Simulation summary

Calculations on VH2P3O10 [P21/c] with r²SCAN+U yield an elastic constant (C11) of 73.3 GPa, an elastic constant (C12) of 21.4 GPa, an elastic constant (C13) of 8.5 GPa, an elastic constant (C22) of 82.8 GPa, an elastic constant (C23) of 15.7 GPa and an elastic constant (C33) of 68.3 GPa.

With r²SCAN+U, we obtain for TiV2O6 [C2/m] an elastic constant (C46) of 26.9 GPa.

With DFT (r2SCAN), we obtain for La3Rh3Ga [Cmcm] an elastic constant (C11) of 132 GPa, an elastic constant (C12) of 80.1 GPa, an elastic constant (C13) of 82.8 GPa, an elastic constant (C22) of 92.2 GPa, an elastic constant (C23) of 79.8 GPa and an elastic constant (C33) of 95.0 GPa.

With DFT (r2SCAN), we obtain for Tb2ReC2 [Pnma] an elastic constant (C44) of 53.5 GPa, an elastic constant (C55) of 91.2 GPa and an elastic constant (C66) of 68.7 GPa.

With DFT (r2SCAN), we obtain for Sc3CrMn8 [P1] an elastic constant (C45) of -2.3 GPa, an elastic constant (C46) of -1.0 GPa and an elastic constant (C56) of 6.4 GPa.

Calculations on LaNi9Si4 [I4/mcm] with DFT (r2SCAN) yield an elastic constant (C11) of 277 GPa, an elastic constant (C12) of 178 GPa, an elastic constant (C13) of 126 GPa, an elastic constant (C33) of 323 GPa, an elastic constant (C44) of 63.9 GPa and an elastic constant (C66) of 82.3 GPa.

With r²SCAN+rVV10, we obtain for C13H23BN2 [P2_1] an elastic constant (C11) of 30.2 GPa, an elastic constant (C12) of 4.4 GPa, an elastic constant (C13) of 7.2 GPa, an elastic constant (C22) of 20.3 GPa, an elastic constant (C23) of 9.4 GPa and an elastic constant (C33) of 26.4 GPa.

Calculations on TaMoS4 [Cmm2] with r²SCAN+rVV10 (remark: elastically unstable) yield an elastic constant (C11) of 221 GPa, an elastic constant (C12) of 11.2 GPa, an elastic constant (C13) of 54.2 GPa, an elastic constant (C22) of 47.6 GPa, an elastic constant (C23) of 4.1 GPa and an elastic constant (C33) of 217 GPa.

With DFT (r2SCAN), we obtain for Y2HfNiCu2Al3 [Amm2] an elastic constant (C44) of 52.8 GPa, an elastic constant (C55) of 64.4 GPa and an elastic constant (C66) of 86.6 GPa.

With DFT (r2SCAN), we obtain for SmMnB4 [Pbam] an elastic constant (C11) of 478 GPa, an elastic constant (C12) of 47.5 GPa, an elastic constant (C13) of 69.9 GPa, an elastic constant (C22) of 470 GPa, an elastic constant (C23) of 68.6 GPa and an elastic constant (C33) of 312 GPa.

With r²SCAN+rVV10, we obtain for Sr8Ag2N [C2/m] an elastic constant (C11) of 32.4 GPa, an elastic constant (C12) of 10.1 GPa, an elastic constant (C13) of 14.3 GPa, an elastic constant (C22) of 31.1 GPa, an elastic constant (C23) of 9.6 GPa and an elastic constant (C33) of 38.5 GPa.

Calculations on FeSn2F6 [P-1] with r²SCAN+U+rVV10 yield an elastic constant (C24) of -0.7 GPa, an elastic constant (C25) of -1.2 GPa, an elastic constant (C26) of -0.1 GPa, an elastic constant (C34) of 0.5 GPa, an elastic constant (C35) of 1.1 GPa and an elastic constant (C36) of 0.4 GPa.

Calculations on C4H10N4Si [P2_1] with r²SCAN+rVV10 yield an elastic constant (C44) of 2.5 GPa, an elastic constant (C55) of 7.4 GPa, an elastic constant (C66) of 0.7 GPa, an elastic constant (C15) of -0.4 GPa, an elastic constant (C25) of -2.7 GPa and an elastic constant (C35) of 2.4 GPa.

With r²SCAN+rVV10, we obtain for ZnAl4S7 [Pmn2_1] an elastic constant (C44) of 15.1 GPa, an elastic constant (C55) of 22.0 GPa and an elastic constant (C66) of 10.9 GPa.

With DFT (r2SCAN), we obtain for Au5Zn2Al2 [C2/m] an elastic constant (C44) of 9.9 GPa, an elastic constant (C55) of 35.1 GPa, an elastic constant (C66) of 36.1 GPa, an elastic constant (C15) of 10.4 GPa, an elastic constant (C25) of -16.4 GPa and an elastic constant (C35) of -11.3 GPa.

Calculations on Cs2Ti(IO3)6 [R-3] with DFT (r2SCAN) yield an elastic constant (C11) of 63.6 GPa, an elastic constant (C12) of 19.4 GPa, an elastic constant (C13) of 5.2 GPa, an elastic constant (C33) of 51.4 GPa, an elastic constant (C44) of 17.8 GPa and an elastic constant (C14) of -3.5 GPa.